{"formula": "AgPtAs", "sg": "F-43m", "xc": "N12", "direction-averaged resistivity scaling figure of merit (ρ0λ) [10⁻¹⁶ Ω m²]": 10.43}
{"formula": "Ba2CuAl", "sg": "R3m", "xc": "DFT (PBEsol)", "direction-averaged resistivity scaling figure of merit (ρ0λ) [10⁻¹⁶ Ω m²]": 39.97, "ρλ perpendicular to the c-axis [10⁻¹⁶ Ω m²]": 34.64, "out-of-plane (c-axis) ρλ product [10⁻¹⁶ Ω m²]": 57.74, "ν (Hill average)": 0.321, "longitudinal wave speed cL in a polycrystal [km/s]": 2.147, "aggregate shear-wave velocity VS [km/s]": 1.103}
{"formula": "MgCuZn2", "sg": "P4/mmm", "xc": "DFT (PBEsol)", "direction-averaged resistivity scaling figure of merit (ρ0λ) [10⁻¹⁶ Ω m²]": 9.860, "ρλ perpendicular to the c-axis [10⁻¹⁶ Ω m²]": 9.612, "out-of-plane (c-axis) ρλ product [10⁻¹⁶ Ω m²]": 10.39, "ν (Hill average)": 0.316, "longitudinal wave speed cL in a polycrystal [km/s]": 4.490, "aggregate shear-wave velocity VS [km/s]": 2.329}
{"formula": "BaMg2Au", "sg": "R3m", "xc": "DFT (PBEsol)", "direction-averaged resistivity scaling figure of merit (ρ0λ) [10⁻¹⁶ Ω m²]": 15.95, "ρλ perpendicular to the c-axis [10⁻¹⁶ Ω m²]": 13.28, "out-of-plane (c-axis) ρλ product [10⁻¹⁶ Ω m²]": 26.64, "ν (Hill average)": 0.314, "longitudinal wave speed cL in a polycrystal [km/s]": 3.019, "aggregate shear-wave velocity VS [km/s]": 1.571}
{"formula": "ordered TaW₀.₅Mo₀.₅", "sg": "#123", "xc": "DFT (PBEsol)", "direction-averaged resistivity scaling figure of merit (ρ0λ) [10⁻¹⁶ Ω m²]": 6.907, "ρλ perpendicular to the c-axis [10⁻¹⁶ Ω m²]": 6.836, "out-of-plane (c-axis) ρλ product [10⁻¹⁶ Ω m²]": 7.055, "ν (Hill average)": 0.351, "longitudinal wave speed cL in a polycrystal [km/s]": 4.759, "aggregate shear-wave velocity VS [km/s]": 2.280}
{"formula": "Al1 Cu1 Rh2", "sg": "#99", "xc": "DFT (PBEsol)", "direction-averaged resistivity scaling figure of merit (ρ0λ) [10⁻¹⁶ Ω m²]": 8.343, "ρλ perpendicular to the c-axis [10⁻¹⁶ Ω m²]": 6.125, "out-of-plane (c-axis) ρλ product [10⁻¹⁶ Ω m²]": 30.27, "ν (Hill average)": 0.334, "longitudinal wave speed cL in a polycrystal [km/s]": 5.724, "aggregate shear-wave velocity VS [km/s]": 2.861}
{"formula": "Nb1 Pt1", "sg": "#129", "xc": "DFT (PBEsol)", "direction-averaged resistivity scaling figure of merit (ρ0λ) [10⁻¹⁶ Ω m²]": 9.062, "ρλ perpendicular to the c-axis [10⁻¹⁶ Ω m²]": 7.824, "out-of-plane (c-axis) ρλ product [10⁻¹⁶ Ω m²]": 13.26, "ν (Hill average)": 0.370, "longitudinal wave speed cL in a polycrystal [km/s]": 4.690, "aggregate shear-wave velocity VS [km/s]": 2.133}
{"formula": "Al2 W1", "sg": "#63", "xc": "DFT (PBEsol)", "remark": "doubtful", "direction-averaged resistivity scaling figure of merit (ρ0λ) [10⁻¹⁶ Ω m²]": 32.97}
{"formula": "Cu2 Ir1 Rh1", "sg": "#99", "xc": "DFT (PBEsol)", "direction-averaged resistivity scaling figure of merit (ρ0λ) [10⁻¹⁶ Ω m²]": 8.782, "ρλ perpendicular to the c-axis [10⁻¹⁶ Ω m²]": 8.196, "out-of-plane (c-axis) ρλ product [10⁻¹⁶ Ω m²]": 10.25, "ν (Hill average)": 0.303, "longitudinal wave speed cL in a polycrystal [km/s]": 5.188, "aggregate shear-wave velocity VS [km/s]": 2.758}
{"formula": "Au1 Rh1 Te2", "sg": "#166", "xc": "DFT (PBEsol)", "direction-averaged resistivity scaling figure of merit (ρ0λ) [10⁻¹⁶ Ω m²]": 62.14, "ρλ perpendicular to the c-axis [10⁻¹⁶ Ω m²]": 69.02, "out-of-plane (c-axis) ρλ product [10⁻¹⁶ Ω m²]": 51.80, "ν (Hill average)": 0.393, "longitudinal wave speed cL in a polycrystal [km/s]": 3.452, "aggregate shear-wave velocity VS [km/s]": 1.452}
{"formula": "In1 Zr2", "sg": "#139", "xc": "DFT (PBEsol)", "direction-averaged resistivity scaling figure of merit (ρ0λ) [10⁻¹⁶ Ω m²]": 10.26, "ρλ perpendicular to the c-axis [10⁻¹⁶ Ω m²]": 8.917, "out-of-plane (c-axis) ρλ product [10⁻¹⁶ Ω m²]": 14.70, "ν (Hill average)": 0.338, "longitudinal wave speed cL in a polycrystal [km/s]": 4.444, "aggregate shear-wave velocity VS [km/s]": 2.199}
{"formula": "NbSiAs", "sg": "P4/nmm", "case": "-3% biaxial strain in the (110) plane", "xc": "DFT (r2SCAN)", "remark": "doubtful", "direction-averaged resistivity scaling figure of merit (ρ0λ) [10⁻¹⁶ Ω m²]": 42.23}
{"formula": "Ag2 Hf1 Ir1", "sg": "#123", "xc": "DFT (PBEsol)", "direction-averaged resistivity scaling figure of merit (ρ0λ) [10⁻¹⁶ Ω m²]": 10.30, "ρλ perpendicular to the c-axis [10⁻¹⁶ Ω m²]": 9.322, "out-of-plane (c-axis) ρλ product [10⁻¹⁶ Ω m²]": 13.04, "ν (Hill average)": 0.396, "longitudinal wave speed cL in a polycrystal [km/s]": 3.896, "aggregate shear-wave velocity VS [km/s]": 1.616}
{"formula": "Ag1 Ti2 Zr1", "sg": "#123", "xc": "DFT (PBEsol)", "direction-averaged resistivity scaling figure of merit (ρ0λ) [10⁻¹⁶ Ω m²]": 15.37, "ρλ perpendicular to the c-axis [10⁻¹⁶ Ω m²]": 13.87, "out-of-plane (c-axis) ρλ product [10⁻¹⁶ Ω m²]": 19.61, "ν (Hill average)": 0.322, "longitudinal wave speed cL in a polycrystal [km/s]": 5.105, "aggregate shear-wave velocity VS [km/s]": 2.617}
{"formula": "Mg1 S2 Sc1", "sg": "#166", "xc": "DFT (PBEsol)", "direction-averaged resistivity scaling figure of merit (ρ0λ) [10⁻¹⁶ Ω m²]": 15.54, "ρλ perpendicular to the c-axis [10⁻¹⁶ Ω m²]": 12.48, "out-of-plane (c-axis) ρλ product [10⁻¹⁶ Ω m²]": 30.50, "ν (Hill average)": 0.239, "longitudinal wave speed cL in a polycrystal [km/s]": 7.218, "aggregate shear-wave velocity VS [km/s]": 4.225}
{"formula": "P1 Te1 Y2", "sg": "#166", "xc": "DFT (PBEsol)", "direction-averaged resistivity scaling figure of merit (ρ0λ) [10⁻¹⁶ Ω m²]": 19.74, "ρλ perpendicular to the c-axis [10⁻¹⁶ Ω m²]": 15.59, "out-of-plane (c-axis) ρλ product [10⁻¹⁶ Ω m²]": 42.20, "ν (Hill average)": 0.240, "longitudinal wave speed cL in a polycrystal [km/s]": 5.089, "aggregate shear-wave velocity VS [km/s]": 2.978}
{"formula": "WMoRu2", "sg": "I4/mmm", "xc": "DFT (PBEsol)", "direction-averaged resistivity scaling figure of merit (ρ0λ) [10⁻¹⁶ Ω m²]": 4.477, "ρλ perpendicular to the c-axis [10⁻¹⁶ Ω m²]": 4.169, "out-of-plane (c-axis) ρλ product [10⁻¹⁶ Ω m²]": 5.253, "ν (Hill average)": 0.312, "longitudinal wave speed cL in a polycrystal [km/s]": 5.997, "aggregate shear-wave velocity VS [km/s]": 3.136}
{"formula": "Cu2 Rh1 Sc1", "sg": "#139", "xc": "DFT (PBEsol)", "direction-averaged resistivity scaling figure of merit (ρ0λ) [10⁻¹⁶ Ω m²]": 18.99, "ρλ perpendicular to the c-axis [10⁻¹⁶ Ω m²]": 21.76, "out-of-plane (c-axis) ρλ product [10⁻¹⁶ Ω m²]": 15.14, "ν (Hill average)": 0.311, "longitudinal wave speed cL in a polycrystal [km/s]": 5.384, "aggregate shear-wave velocity VS [km/s]": 2.817}
{"formula": "Cu1 Hf1 Rh2", "sg": "#123", "xc": "DFT (PBEsol)", "direction-averaged resistivity scaling figure of merit (ρ0λ) [10⁻¹⁶ Ω m²]": 10.62, "ρλ perpendicular to the c-axis [10⁻¹⁶ Ω m²]": 8.742, "out-of-plane (c-axis) ρλ product [10⁻¹⁶ Ω m²]": 18.59, "ν (Hill average)": 0.308, "longitudinal wave speed cL in a polycrystal [km/s]": 5.137, "aggregate shear-wave velocity VS [km/s]": 2.708}
{"formula": "Ga1 P1 Ru2", "sg": "#123", "xc": "DFT (PBEsol)", "direction-averaged resistivity scaling figure of merit (ρ0λ) [10⁻¹⁶ Ω m²]": 12.06, "ρλ perpendicular to the c-axis [10⁻¹⁶ Ω m²]": 10.71, "out-of-plane (c-axis) ρλ product [10⁻¹⁶ Ω m²]": 16.15, "ν (Hill average)": 0.326, "longitudinal wave speed cL in a polycrystal [km/s]": 6.230, "aggregate shear-wave velocity VS [km/s]": 3.163}
{"formula": "Ag2 Ca1 Ga1", "sg": "#166", "xc": "DFT (PBEsol)", "direction-averaged resistivity scaling figure of merit (ρ0λ) [10⁻¹⁶ Ω m²]": 11.59, "ρλ perpendicular to the c-axis [10⁻¹⁶ Ω m²]": 10.85, "out-of-plane (c-axis) ρλ product [10⁻¹⁶ Ω m²]": 13.42, "ν (Hill average)": 0.271, "longitudinal wave speed cL in a polycrystal [km/s]": 3.402, "aggregate shear-wave velocity VS [km/s]": 1.907}
{"formula": "Cu1 Hf1 Pt2", "sg": "#123", "xc": "DFT (PBEsol)", "direction-averaged resistivity scaling figure of merit (ρ0λ) [10⁻¹⁶ Ω m²]": 12.41, "ρλ perpendicular to the c-axis [10⁻¹⁶ Ω m²]": 22.37, "out-of-plane (c-axis) ρλ product [10⁻¹⁶ Ω m²]": 6.570, "ν (Hill average)": 0.362, "longitudinal wave speed cL in a polycrystal [km/s]": 4.222, "aggregate shear-wave velocity VS [km/s]": 1.963}
{"formula": "Ag1 La1 Mg1 Y1", "sg": "#99", "xc": "DFT (PBEsol)", "direction-averaged resistivity scaling figure of merit (ρ0λ) [10⁻¹⁶ Ω m²]": 24.09, "ρλ perpendicular to the c-axis [10⁻¹⁶ Ω m²]": 23.07, "out-of-plane (c-axis) ρλ product [10⁻¹⁶ Ω m²]": 26.40, "ν (Hill average)": 0.303, "longitudinal wave speed cL in a polycrystal [km/s]": 3.764, "aggregate shear-wave velocity VS [km/s]": 2.002}
{"formula": "LiGaTe2", "sg": "R-3m", "xc": "DFT (PBEsol)", "direction-averaged resistivity scaling figure of merit (ρ0λ) [10⁻¹⁶ Ω m²]": 24.11, "ρλ perpendicular to the c-axis [10⁻¹⁶ Ω m²]": 18.42, "out-of-plane (c-axis) ρλ product [10⁻¹⁶ Ω m²]": 63.01, "ν (Hill average)": 0.275, "longitudinal wave speed cL in a polycrystal [km/s]": 3.364, "aggregate shear-wave velocity VS [km/s]": 1.874}